aqueous oxidation of the Si-Si bond of SiH<sub>2</sub>(SiH<sub>3</sub>)-SiH<sub>3</sub> (a silicon cluster model) by H<sub>2</sub>O<sub>2</sub> with H<sub>3</sub>O⁺, +3 explicit H2O, [preassociated etchant] = 1 M, one-step oxidation / r2SCAN-D4/SMD//B3LYP-D4 (remark: this method missed its lab check) / Gibbs free energy of activation from the separated reactants, 2 × Si–O formed, Si–Si and O–O broken, 2 H transferred, T = 25 °C 95.9 kJ mol⁻¹